Computed values

| crystal | space group | system | method | result |
|---|---|---|---|---|
| La-Y compound LaY | P3m1 | - | PBE | density of states within about 0.2 eV of the Fermi level 1.569 states/eV per atom |
| cobalt manganese arsenide CoMnAs2 | Pmn21 | 16 GPa | PBEsol | density of states within about 0.2 eV of the Fermi level 0.742 states/eV per atom; spin polarisation near the Fermi level -52.91 %; largest spin moment on one atom 0.936 μB |